We ran GGA-PBEsol on the O vacancy in monoclinic gallium oxide (3-fold O site, two of its bonds to octahedral Ga, q = +2) (remark: a lower structure may have been missed; this charge state may not be the stable one) and found that its distance of the 2 nearest-neighbour Ga atoms from the vacant lattice site is 2.21 Å, its distance from the vacancy to the nearest O atom is 2.52 Å and its radial distance r from the vacancy centre (3rd nearest Ga atom) is 2.81 Å.